With CHGNet 0.3.0 (machine-learned potential), we obtain for GaZnAg6 (space group P-6m2) (at 3 GPa) a volume per atom of 16.9 A^3/atom.
Calculations on Ni9PdFe2 (space group P4/mmm) with GGA-PBEsol yield a formation energy per atom of -0.04 eV per atom.